HfVSb (space group I4/mmm, tetragonal), under biaxial strain of +1% in the (110) plane by GGA-PBEsol => average volume per atom 19.0 A^3/atom
Nd2ScNO3 (space group I4mm, tetragonal) by PBEsol+U+SOC => largest local magnetic moment (spin contribution) 2.810 μB, max. abs. orbital moment on a single atom 3.283 μB
Ga3PAs2 (space group Immm, orthorhombic) by r2SCAN+D4 => E_f -0.05 eV/atom
LuNiIn2 (space group Cmcm, orthorhombic) by GGA-PBEsol => average volume per atom 19.4 A^3/atom